First-principles data

DD-RSH-CAM run on GaAl7N8 (Cm), interstitial C, an ordered alloy finished: nearest-neighbor C-N distance (charge state +4) = 1.36 Å, nearest-neighbor C-N distance (charge state +2) = 1.16 Å, nearest-neighbor C-N distance (charge state +1) = 1.23 Å, nearest-neighbor C-N distance (charge state 0) = 1.31 Å, nearest-neighbor C-N distance (charge state -1) = 1.40 Å, nearest-neighbor C-N distance (charge state -2) = 1.49 Å